Relaxed structures from a DFT study of these cases:
- O on N's site with added H near the interface of Al2SiO5 on GaN(0001)
- O on N's site near the interface of Al2SiO5 on GaN(0001)

They can include metastable forms and reference structures, such as a clean host or a free molecule. Learned potentials proposed many of the starting structures, and made any amorphous part.

A periodic cell (Al30Ga75H5N74O77Si15, charge +1, net moment 1 μB), relaxed in r2SCAN:
276
Lattice="11.4785 0 0 -0.4415 11.47 0 0.5053 -0.5656 23.5528" pbc="T T T"
N 3.577 0.921 0.019
N 7.225 8.595 0.047
N 0.987 10.137 0.026
N 0.455 1.663 0.054
N 2.677 3.965 0.065
N 8.052 5.553 0.08
N 10.27 7.846 0.056
N 9.37 10.866 0.074
Ga 8.451 0.72 0.501
Ga 5.376 1.488 0.484
Ga 7.553 3.732 0.543
Ga 3.619 7.527 0.521
Ga 10.671 3.012 0.627
Ga 4.486 4.516 0.566
Ga 1.394 5.297 0.602
Ga 9.861 5.999 0.591
Ga 6.674 6.82 0.623
Ga 0.575 8.329 0.64
Ga 5.838 9.827 0.555
Ga 2.806 10.553 0.578
Ga 2.231 2.195 0.67
Ga 8.924 9.077 0.719
Ga -0.344 11.376 0.704
N 8.455 0.684 2.479
N 5.383 1.443 2.468
N 7.58 3.739 2.508
N 4.49 4.5 2.538
N 3.596 7.557 2.523
N 5.829 9.877 2.522
N 2.274 2.194 2.599
N 10.669 2.981 2.576
N 1.405 5.297 2.562
N 9.807 6.038 2.555
N 6.7 6.808 2.581
N 0.543 8.332 2.579
N 8.927 9.097 2.637
N 2.741 10.617 2.551
N -0.365 11.375 2.624
Ga 5.815 3.232 3.14
Ga 4.066 9.331 3.15
Ga 6.7 0.181 3.155
Ga 3.629 0.932 3.164
Ga 0.504 1.702 3.222
Ga 8.891 2.466 3.159
Ga 2.728 4.003 3.167
Ga 11.122 4.766 3.194
Ga 8.028 5.525 3.165
Ga 4.924 6.287 3.162
Ga 1.864 7.059 3.216
Ga 10.254 7.812 3.216
Ga 7.135 8.59 3.197
Ga 0.98 10.112 3.211
Ga 9.331 10.895 3.214
N 6.701 0.172 5.124
N 3.612 0.942 5.148
N 8.899 2.459 5.121
N 5.814 3.237 5.103
N 2.719 3.997 5.13
N 11.119 4.757 5.146
N 8.025 5.526 5.128
N 4.92 6.293 5.13
N 4.049 9.346 5.138
N 0.508 1.695 5.173
N 1.846 7.064 5.173
N 10.243 7.83 5.171
N 7.126 8.596 5.157
N 0.966 10.123 5.184
N 9.344 10.889 5.165
Ga 5.391 1.463 5.735
Ga 7.579 3.738 5.745
Ga 4.486 4.507 5.748
Ga 2.739 10.624 5.7
Ga 11.545 -0.083 5.811
Ga 8.462 0.688 5.783
Ga 2.271 2.226 5.764
Ga 10.659 2.977 5.769
Ga 1.404 5.27 5.772
Ga 9.793 6.033 5.755
Ga 6.686 6.798 5.751
Ga 3.616 7.564 5.789
Ga 0.528 8.337 5.809
Ga 8.895 9.101 5.78
Ga 5.801 9.865 5.787
N 8.466 0.679 7.742
N 5.381 1.467 7.685
N 2.257 2.221 7.738
N 10.665 2.97 7.726
N 7.581 3.732 7.706
N 4.473 4.502 7.712
N 1.401 5.273 7.728
N 9.802 6.032 7.705
N 6.675 6.796 7.708
N 8.884 9.097 7.742
N 11.545 -0.092 7.787
N 3.608 7.573 7.755
N 0.541 8.368 7.777
N 5.753 9.866 7.761
O 2.729 10.645 7.781
Ga 6.689 0.188 8.341
Ga 3.639 1.037 8.309
Ga 5.813 3.257 8.344
Ga 11.118 4.75 8.341
Ga 8.022 5.53 8.292
Ga 10.219 7.818 8.327
Ga 0.488 1.701 8.388
Ga 8.908 2.468 8.367
Ga 2.72 4.019 8.379
Ga 4.926 6.264 8.376
Ga 1.849 7.046 8.37
Ga 7.111 8.576 8.358
Ga 9.316 10.863 8.425
Ga 4.051 9.287 8.505
Ga 0.919 10.137 8.482
N 8.036 5.534 10.223
N 6.671 0.197 10.266
N 3.654 1.1 10.26
N 8.919 2.473 10.335
N 5.807 3.253 10.3
N 11.131 4.735 10.3
N 4.936 6.201 10.341
N 1.84 7.038 10.315
N 10.21 7.786 10.276
N 7.067 8.564 10.296
N 0.476 1.684 10.361
N 2.713 4.018 10.367
N 9.282 10.839 10.418
H 3.405 0.148 10.5
N 3.973 9.241 10.483
N 0.942 10.159 10.461
Ga 9.783 6.005 10.837
Ga 0.454 8.273 10.843
Ga 5.434 1.473 10.942
Ga 2.224 2.249 10.905
Ga 7.582 3.786 10.853
Ga 6.698 6.767 10.896
Ga 5.773 9.871 10.937
Ga 8.409 0.692 10.964
Ga 10.665 2.99 10.989
Ga 4.49 4.465 11.046
Ga 1.381 5.288 10.951
Ga 8.831 9.011 11.01
Ga 11.455 -0.067 11.07
Ga 3.627 7.376 11.082
Ga 2.51 9.861 11.627
H 8.908 8.567 12.469
O 1.149 8.617 12.586
O 6.063 10.368 12.615
O 7.567 3.834 12.708
O 9.787 5.671 12.685
O 6.846 6.411 12.684
O 8.364 1.091 12.828
O 5.47 1.801 12.803
O 2.271 2.039 12.76
O 11.114 0.375 12.929
O 11.139 3.164 12.892
O 4.175 4.162 12.936
O 1.155 5.515 12.856
O 3.55 7.069 12.89
O 3.403 10.506 13.046
Al 7.135 2.258 13.418
Al 11.123 4.841 13.5
Al 8.201 5.426 13.512
Al 0.636 1.779 13.554
Al 3.894 2.217 13.616
Al 9.524 0.207 13.889
Al 2.262 6.49 13.867
O 8.189 10.104 14.001
Si 0.644 8.868 14.131
Si 6.499 10.088 14.104
Al 6.402 7.065 14.295
O 10.565 8.825 14.309
Si 4.379 4.724 14.48
Si 2.924 10.834 14.546
O 8.173 7.049 14.609
O 5.962 8.664 14.623
O 1.401 10.213 14.582
O 3.503 0.942 14.768
Al 8.916 8.639 14.802
O 8.82 4.495 14.88
O 5.625 5.61 14.861
O 1.21 7.514 14.919
O 7.199 2.41 15.085
O 4.237 3.215 15.137
O 3.014 5.422 15.137
O 6.524 -0.275 15.17
O 0.864 1.76 15.218
O 11.223 5.286 15.263
O 9.767 0.807 15.452
O 3.628 10.314 15.961
Si 9.802 4.793 16.059
Al 0.14 6.799 16.371
O 8.705 9.266 16.368
Si 6.802 2.449 16.589
Al 5.717 -0.396 16.697
Al 1.194 1.028 16.691
Al 3.868 2.34 16.723
O 5.462 1.494 16.862
O 10.116 3.444 16.941
Al 9.569 1.325 17.034
Al 2.764 5.015 17.028
O 9.737 6.166 16.967
O 0.87 10.762 16.982
O 1.66 3.593 17.094
O 6.665 3.9 17.224
O 11.245 8.294 17.176
O 2.826 1.091 17.403
O 1.493 6.263 17.374
Al 2.731 10.729 17.512
O 7.875 1.622 17.552
O 4.048 3.861 17.701
O 3.908 6.596 17.69
O 6.727 6.8 17.704
O 6.593 10.119 17.739
Si 8.214 9.702 17.789
Al 11.655 3.321 17.869
Si 0.447 9.496 17.923
O 11.328 1.448 17.956
O 9.429 -0.281 18.2
Al 8.439 6.748 18.213
O 2.067 9.103 18.195
O 4.303 10.859 18.285
Al 2.453 7.37 18.435
Si 5.342 6.898 18.506
Al 5.592 4.077 18.586
O 8.502 8.452 18.78
O 4.991 8.31 19.245
Al 5.521 10.052 19.236
O 11.232 10.144 19.196
Al 10.777 0.122 19.283
O 8.784 5.334 19.274
Al 7.548 1.714 19.406
O 11.289 4.154 19.353
O 9.147 2.573 19.517
O 5.404 5.582 19.529
O 6.192 2.789 19.619
Si 9.685 4.129 19.756
O 7.159 0.038 19.951
O 2.062 6.973 20.021
O 10.661 0.893 20.915
O 5.38 10.011 21.086
O 1.723 -0.369 21.277
O 1.393 2.562 21.281
O 2.318 4.721 21.264
O 9.384 7.28 21.29
O 6.35 7.483 21.335
O 2.928 9.064 21.343
O 7.626 1.936 21.355
O 4.588 2.599 21.398
O 10.023 3.853 21.377
O 0.223 8.654 21.445
O 8.062 9.828 21.355
Si 6.215 2.915 21.517
Al 0.429 4.236 21.494
O 6.678 4.458 21.483
Al 5.656 5.865 21.496
O 0.301 6.043 21.465
Si 2.396 6.35 21.467
O 4.037 6.68 21.477
Al 4.6 8.437 21.531
Si 6.784 10.787 21.488
Al 9.403 2.141 21.55
Al 7.927 8.112 21.707
Al 0.816 0.992 21.758
Al 3.027 3.202 21.769
Si 1.513 9.597 21.8
Si 10.869 7.321 21.853
H 4.034 0.357 22.551
H 8.521 4.995 22.613
H 9.872 10.223 22.608
N 7.179 -0.351 23.255
N 9.446 1.925 23.436
N 6.293 2.688 23.415
N 2.304 6.521 23.351
N 11.678 4.17 23.478
N 5.459 5.712 23.515
N 4.618 8.733 23.49

A periodic cell (Al30Ga75H5N74O77Si15, charge +2), relaxed in HSE06:
276
Lattice="11.4785 0 0 -0.4415 11.47 0 0.5053 -0.5656 23.5528" pbc="T T T"
N 3.568 0.921 0.042
N 0.448 1.663 0.072
N 2.672 3.963 0.085
N 8.044 5.55 0.098
N 10.266 7.845 0.077
N 7.216 8.592 0.069
N 0.979 10.138 0.052
N 9.361 10.864 0.093
Ga 8.442 0.718 0.504
Ga 5.368 1.485 0.493
Ga 7.547 3.729 0.547
Ga 3.611 7.527 0.526
Ga 10.662 3.012 0.631
Ga 4.481 4.513 0.575
Ga 1.389 5.297 0.608
Ga 9.853 5.998 0.601
Ga 6.666 6.817 0.635
Ga 5.832 9.828 0.563
Ga 2.798 10.554 0.592
Ga 2.223 2.195 0.682
Ga 0.569 8.328 0.653
Ga 8.917 9.075 0.73
Ga -0.354 11.377 0.714
N 8.444 0.684 2.488
N 5.374 1.442 2.485
N 7.571 3.738 2.517
N 3.588 7.559 2.537
N 5.819 9.878 2.536
N 2.266 2.193 2.615
N 10.659 2.981 2.584
N 4.482 4.499 2.551
N 1.397 5.298 2.572
N 9.798 6.039 2.568
N 6.69 6.808 2.596
N 0.535 8.334 2.595
N 2.732 10.618 2.572
N -0.374 11.377 2.638
N 8.918 9.098 2.65
Ga 5.807 3.233 3.143
Ga 6.691 0.182 3.161
Ga 3.621 0.934 3.171
Ga 0.495 1.704 3.225
Ga 8.883 2.467 3.159
Ga 2.72 4.004 3.168
Ga 11.114 4.766 3.193
Ga 8.018 5.523 3.166
Ga 4.914 6.286 3.163
Ga 1.856 7.059 3.219
Ga 10.245 7.812 3.219
Ga 7.126 8.591 3.199
Ga 4.058 9.331 3.153
Ga 0.969 10.114 3.215
Ga 9.321 10.897 3.216
N 6.69 0.174 5.134
N 8.888 2.46 5.123
N 5.802 3.237 5.11
N 2.711 3.997 5.135
N 11.11 4.758 5.147
N 8.013 5.527 5.132
N 4.907 6.294 5.137
N 3.602 0.942 5.167
N 0.5 1.698 5.179
N 1.836 7.066 5.178
N 10.234 7.834 5.178
N 7.113 8.601 5.163
N 4.037 9.348 5.153
N 0.958 10.127 5.196
N 9.334 10.894 5.17
Ga 5.384 1.466 5.739
Ga 7.568 3.739 5.741
Ga 4.475 4.508 5.747
Ga 9.783 6.033 5.746
Ga 6.675 6.8 5.743
Ga 2.729 10.626 5.684
Ga 11.533 -0.077 5.806
Ga 8.451 0.692 5.782
Ga 2.26 2.231 5.764
Ga 10.647 2.979 5.761
Ga 1.394 5.27 5.764
Ga 3.605 7.563 5.788
Ga 0.52 8.338 5.802
Ga 8.883 9.105 5.771
Ga 5.791 9.868 5.787
N 8.455 0.683 7.743
N 5.37 1.466 7.691
N 2.25 2.221 7.741
N 10.653 2.97 7.718
N 7.568 3.731 7.701
N 4.46 4.503 7.713
N 1.392 5.272 7.718
N 9.793 6.037 7.694
N 6.661 6.802 7.701
N 8.87 9.107 7.732
N 11.541 -0.087 7.783
N 3.591 7.577 7.757
N 0.539 8.377 7.772
N 5.735 9.873 7.765
O 2.719 10.649 7.803
Ga 6.681 0.192 8.345
Ga 3.632 1.05 8.313
Ga 5.803 3.262 8.343
Ga 11.109 4.75 8.324
Ga 8.009 5.532 8.273
Ga 10.208 7.827 8.299
Ga 7.099 8.58 8.347
Ga 0.476 1.711 8.38
Ga 8.897 2.474 8.363
Ga 2.706 4.026 8.382
Ga 4.917 6.265 8.367
Ga 1.831 7.039 8.365
Ga 9.306 10.87 8.413
Ga 4.046 9.28 8.502
Ga 0.902 10.141 8.47
N 8.021 5.538 10.197
N 10.2 7.804 10.236
N 6.659 0.2 10.271
N 3.65 1.11 10.256
N 0.472 1.695 10.345
N 8.91 2.478 10.33
N 5.798 3.264 10.298
N 11.119 4.735 10.269
N 4.925 6.206 10.327
N 1.811 7.035 10.306
N 7.051 8.572 10.283
N 2.693 4.035 10.366
N 0.933 10.169 10.433
N 9.275 10.85 10.399
H 3.406 0.163 10.506
N 3.952 9.241 10.469
Ga 7.577 3.796 10.849
Ga 9.778 6.018 10.779
Ga 0.435 8.279 10.819
Ga 5.433 1.488 10.945
Ga 2.216 2.262 10.898
Ga 6.691 6.77 10.876
Ga 5.76 9.873 10.938
Ga 11.447 -0.051 11.044
Ga 8.402 0.7 10.957
Ga 10.659 3.003 10.985
Ga 4.474 4.473 11.039
Ga 1.342 5.289 10.983
Ga 8.822 9.019 10.981
Ga 3.6 7.364 11.055
Ga 2.484 9.851 11.609
H 8.942 8.58 12.441
O 1.133 8.66 12.549
O 9.787 5.734 12.602
O 6.056 10.332 12.621
O 2.27 2.042 12.743
O 7.58 3.842 12.707
O 6.854 6.418 12.659
O 8.363 1.079 12.822
O 5.489 1.817 12.803
O 3.493 7.029 12.846
O 11.121 0.377 12.899
O 11.129 3.166 12.867
O 4.165 4.157 12.926
O 1.073 5.494 12.872
O 3.37 10.537 13.002
Al 7.157 2.265 13.432
Al 0.631 1.794 13.542
Al 8.238 5.445 13.457
Al 3.897 2.227 13.601
Al 10.987 4.83 13.565
Al 2.235 6.432 13.849
Al 9.534 0.187 13.869
O 8.217 10.071 13.976
Si 0.663 8.877 14.11
Si 6.531 10.064 14.099
Al 6.419 7.043 14.281
O 10.589 8.773 14.306
Si 4.379 4.717 14.471
Si 2.923 10.848 14.518
O 8.187 6.997 14.589
O 6.004 8.642 14.623
O 1.401 10.23 14.561
O 3.513 0.95 14.741
O 9.186 4.49 14.666
O 5.632 5.596 14.831
Al 8.936 8.598 14.8
O 1.29 7.555 14.891
O 7.287 2.476 15.096
O 4.265 3.208 15.121
O 3.018 5.402 15.13
O 6.577 -0.291 15.163
O 0.866 1.762 15.202
O 11.328 5.382 15.317
O 9.781 0.766 15.435
O 3.647 10.324 15.918
Si 9.893 4.849 16.053
Al 0.269 6.862 16.333
O 8.692 9.234 16.354
Si 6.86 2.445 16.598
Al 1.226 1.068 16.687
Al 3.93 2.334 16.707
Al 5.308 11.058 16.68
O 5.519 1.485 16.829
O 10.145 3.521 16.944
O 9.639 6.187 16.927
Al 9.577 1.179 17.038
Al 2.772 4.998 17.046
O 0.906 10.789 16.982
O 1.66 3.583 17.131
O 11.283 8.315 17.146
O 6.7 3.882 17.251
O 2.869 1.102 17.373
O 1.536 6.279 17.389
Al 2.757 10.736 17.476
O 7.918 1.605 17.566
O 4.077 3.851 17.683
O 3.924 6.577 17.71
O 6.718 6.776 17.724
O 6.61 10.099 17.745
Si 8.219 9.652 17.785
O 11.31 1.436 17.94
Al 11.64 3.326 17.881
Si 0.486 9.51 17.908
O 9.457 -0.337 18.195
Al 8.429 6.713 18.213
O 2.099 9.107 18.172
O 4.329 10.85 18.251
Si 5.343 6.884 18.53
Al 2.492 7.379 18.459
Al 5.607 4.073 18.596
O 8.509 8.416 18.777
Al 5.525 10.04 19.233
O 11.272 10.144 19.186
Al 10.797 0.105 19.292
O 8.803 5.33 19.295
O 4.985 8.301 19.251
Al 7.548 1.712 19.428
O 11.297 4.132 19.386
O 9.141 2.571 19.559
O 6.188 2.78 19.635
O 5.401 5.57 19.551
Si 9.693 4.124 19.777
O 7.166 0.03 19.961
O 2.068 6.983 20.036
O 10.668 0.887 20.916
O 5.374 10.007 21.084
O 1.716 -0.371 21.307
O 1.395 2.563 21.31
O 2.311 4.724 21.287
O 9.383 7.282 21.323
O 7.612 1.926 21.374
O 4.583 2.601 21.417
O 10.026 3.854 21.399
O 6.338 7.48 21.361
O 2.922 9.063 21.376
O 8.049 9.817 21.375
Al 9.398 2.141 21.55
Si 6.207 2.911 21.531
Al 0.429 4.235 21.509
O 6.662 4.453 21.506
Al 5.643 5.861 21.515
O 0.318 6.054 21.49
Si 2.379 6.354 21.484
O 4.026 6.679 21.503
O 0.217 8.658 21.473
Si 6.776 10.779 21.495
Al 4.593 8.435 21.551
Al 7.918 8.104 21.729
Al 0.813 0.994 21.774
Al 3.024 3.206 21.788
Si 1.507 9.597 21.826
Si 10.869 7.323 21.874
H 4.023 0.357 22.576
H 8.513 4.993 22.633
H 9.862 10.217 22.629
N 7.169 -0.357 23.266
N 9.439 1.922 23.442
N 6.287 2.683 23.432
N 2.298 6.522 23.372
N 11.671 4.172 23.498
N 5.451 5.711 23.537
N 4.611 8.737 23.512

A periodic cell (Al30Ga75H5N74O77Si15, charge +1, net moment 1 μB), relaxed in HSE06:
276
Lattice="11.4785 0 0 -0.4415 11.47 0 0.5053 -0.5656 23.5528" pbc="T T T"
N 3.587 0.909 0.04
N 7.233 8.591 0.049
N 0.469 1.65 0.068
N 2.697 3.945 0.084
N 8.066 5.536 0.073
N 10.279 7.831 0.066
N 0.993 10.122 0.052
N 9.382 10.862 0.081
Ga 8.459 0.711 0.498
Ga 5.384 1.481 0.492
Ga 7.569 3.717 0.543
Ga 3.638 7.521 0.515
Ga 10.685 2.99 0.642
Ga 4.507 4.501 0.571
Ga 1.413 5.274 0.607
Ga 9.87 5.982 0.587
Ga 6.693 6.811 0.619
Ga 0.582 8.316 0.649
Ga 5.848 9.821 0.557
Ga 2.816 10.54 0.59
Ga 2.243 2.178 0.686
Ga 8.932 9.072 0.71
Ga -0.332 11.367 0.718
N 8.473 0.67 2.487
N 5.398 1.428 2.482
N 7.596 3.719 2.513
N 4.51 4.481 2.548
N 9.819 6.007 2.547
N 3.626 7.546 2.518
N 5.845 9.867 2.531
N 2.292 2.171 2.616
N 10.69 2.957 2.593
N 1.424 5.261 2.559
N 6.723 6.795 2.58
N 0.558 8.308 2.591
N 8.938 9.093 2.627
N 2.755 10.599 2.568
N -0.343 11.359 2.643
Ga 6.718 0.171 3.165
Ga 3.647 0.913 3.181
Ga 0.528 1.682 3.248
Ga 8.909 2.45 3.168
Ga 5.833 3.214 3.152
Ga 2.752 3.976 3.178
Ga 11.14 4.747 3.196
Ga 8.041 5.504 3.165
Ga 4.948 6.27 3.157
Ga 1.898 7.022 3.18
Ga 10.247 7.786 3.179
Ga 7.154 8.578 3.194
Ga 4.084 9.318 3.156
Ga 0.998 10.092 3.225
Ga 9.352 10.882 3.224
N 6.726 0.167 5.136
N 8.923 2.445 5.13
N 5.832 3.215 5.117
N 2.751 3.958 5.143
N 11.142 4.739 5.148
N 8.035 5.501 5.127
N 4.947 6.274 5.125
N 1.897 7.001 5.115
N 10.221 7.79 5.116
N 4.072 9.332 5.147
N 3.634 0.914 5.161
N 0.542 1.669 5.204
N 7.152 8.583 5.155
N 0.989 10.071 5.215
N 9.38 10.875 5.181
Ga 0.53 8.23 5.663
Ga 2.762 10.604 5.727
Ga 11.584 -0.113 5.848
Ga 8.492 0.674 5.794
Ga 5.405 1.446 5.765
Ga 2.31 2.194 5.803
Ga 10.684 2.96 5.776
Ga 7.595 3.719 5.755
Ga 4.511 4.494 5.758
Ga 1.435 5.231 5.772
Ga 9.8 6.005 5.754
Ga 6.708 6.785 5.751
Ga 3.638 7.542 5.769
Ga 8.924 9.083 5.776
Ga 5.833 9.855 5.782
N 0.468 7.94 7.56
N 8.506 0.677 7.749
N 5.412 1.476 7.719
N 10.679 2.984 7.73
N 7.596 3.72 7.713
N 4.502 4.509 7.719
N 1.443 5.189 7.724
N 9.784 5.992 7.7
N 6.695 6.798 7.708
N 3.62 7.571 7.728
N 8.934 9.098 7.739
N 5.809 9.87 7.744
N 11.577 -0.047 7.83
N 2.312 2.176 7.786
O 2.866 10.715 7.76
H 0.812 8.865 7.862
Ga 6.729 0.196 8.348
Ga 11.137 4.758 8.346
Ga 8.025 5.515 8.303
Ga 10.201 7.761 8.343
Ga 7.154 8.578 8.35
Ga 3.711 1.032 8.439
Ga 0.503 1.758 8.414
Ga 8.929 2.471 8.379
Ga 5.836 3.266 8.364
Ga 2.765 3.981 8.399
Ga 4.945 6.278 8.39
Ga 1.906 6.941 8.376
Ga 9.354 10.867 8.449
Ga 4.099 9.287 8.454
Ga 1.031 10.44 8.755
N 8.07 5.564 10.228
N 6.704 0.243 10.267
N 8.944 2.506 10.341
N 5.812 3.285 10.311
N 11.16 4.779 10.297
N 4.932 6.274 10.348
N 1.882 7.071 10.298
N 10.313 7.843 10.272
N 7.139 8.581 10.286
N 3.64 0.932 10.386
N 0.491 1.727 10.375
N 2.737 4.018 10.367
N 4.054 9.327 10.386
N 9.307 10.88 10.428
N 0.982 10.284 10.695
Ga 9.829 6.065 10.847
Ga 2.275 2.227 10.914
Ga 7.598 3.815 10.862
Ga 6.715 6.791 10.887
Ga 0.584 8.359 10.937
Ga 5.853 9.897 10.896
Ga 8.426 0.734 10.98
Ga 5.415 1.493 10.953
Ga 10.687 3.043 10.993
Ga 1.42 5.316 10.968
Ga 8.905 9.033 11.002
Ga 4.495 4.524 11.056
Ga 3.624 7.527 11.102
Ga 11.437 0.009 11.152
Ga 2.853 10.628 11.213
H 9.012 8.647 12.48
O 6.052 10.358 12.597
O 7.566 3.855 12.707
O 9.791 5.703 12.686
O 6.85 6.429 12.671
O 0.953 8.189 12.738
O 8.33 1.113 12.843
O 5.447 1.839 12.806
O 2.227 2.102 12.766
O 11.104 3.195 12.89
O 4.156 4.175 12.921
O 1.175 5.469 12.86
O 3.551 7.079 12.869
O 3.382 10.455 12.942
O 11.053 0.439 12.961
Al 7.103 2.293 13.427
Al 11.123 4.867 13.503
Al 8.2 5.455 13.508
Al 0.606 1.827 13.558
Al 3.86 2.253 13.625
Al 2.16 6.651 13.796
Al 9.472 0.226 13.926
O 8.148 10.114 14.018
Si 6.46 10.092 14.095
Si 0.562 8.827 14.171
Al 6.362 7.061 14.278
O 1.354 10.205 14.429
Si 2.884 10.812 14.417
Si 4.287 4.776 14.454
O 10.504 8.893 14.458
O 8.133 7.055 14.613
O 5.942 8.664 14.607
O 3.441 0.914 14.666
O 5.571 5.614 14.828
O 8.814 4.498 14.856
Al 8.849 8.652 14.853
O 7.116 2.432 15.095
O 4.098 3.267 15.143
O 2.963 5.527 15.103
O 1.17 7.552 15.064
O 6.476 -0.273 15.159
O 0.787 1.763 15.224
O 11.214 5.28 15.275
O 9.712 0.799 15.493
O 3.565 10.303 15.867
Si 9.787 4.784 16.04
Al 0.121 6.782 16.432
O 8.634 9.26 16.418
Al 1.091 0.866 16.603
Si 6.686 2.453 16.592
Al 5.633 -0.36 16.662
O 5.322 1.534 16.843
Al 3.654 2.42 16.765
O 10.123 3.411 16.883
O 0.799 10.617 16.882
O 1.779 3.54 16.996
Al 2.792 5.065 16.984
O 9.704 6.14 16.958
Al 9.501 1.379 17.05
O 6.618 3.902 17.239
O 2.713 1.013 17.332
O 1.479 6.211 17.422
O 11.182 8.189 17.372
Al 2.676 10.669 17.416
O 7.779 1.617 17.542
Al 0.246 3.268 17.727
O 3.9 6.62 17.708
O 4.024 3.904 17.753
O 6.717 6.786 17.756
Si 8.159 9.712 17.835
O 6.546 10.141 17.768
O 11.317 1.411 17.898
Si 0.414 9.452 17.963
O 9.376 -0.267 18.243
Al 8.441 6.74 18.235
O 2.041 9.078 18.2
O 4.234 10.825 18.226
Si 5.327 6.903 18.54
Al 2.426 7.347 18.459
Al 5.572 4.088 18.609
O 8.459 8.452 18.815
O 11.331 4.095 19.206
Al 5.456 10.067 19.226
O 11.26 10.213 19.2
Al 10.76 0.16 19.261
O 8.843 5.308 19.267
O 4.969 8.31 19.288
Al 7.543 1.723 19.4
O 9.172 2.535 19.445
O 6.202 2.813 19.648
O 5.383 5.588 19.563
Si 9.761 4.082 19.669
O 7.102 0.072 19.982
O 2.072 6.961 20.056
O 10.688 0.899 20.913
O 5.353 10.018 21.088
O 1.743 -0.384 21.319
O 7.668 1.974 21.345
O 1.423 2.554 21.309
O 10.109 3.808 21.298
O 2.326 4.715 21.308
O 9.391 7.294 21.308
O 4.611 2.606 21.418
O 6.349 7.485 21.355
O 2.928 9.036 21.379
O 8.039 9.837 21.358
Al 9.439 2.134 21.544
Si 6.24 2.927 21.511
Al 0.461 4.218 21.547
O 6.69 4.469 21.507
Al 5.663 5.864 21.509
O 0.296 6.02 21.478
Si 2.41 6.344 21.497
O 4.046 6.671 21.516
Al 4.608 8.428 21.526
O 0.233 8.639 21.464
Si 6.758 10.787 21.487
Al 7.928 8.122 21.701
Al 0.834 0.982 21.764
Al 3.051 3.194 21.789
Si 1.519 9.58 21.826
Si 10.876 7.306 21.861
H 4.04 0.342 22.574
H 8.52 4.978 22.608
H 9.893 10.223 22.616
N 7.181 -0.355 23.261
N 9.465 1.917 23.438
N 6.314 2.675 23.419
N 2.312 6.507 23.373
N 11.688 4.151 23.499
N 5.474 5.701 23.533
N 4.629 8.73 23.501
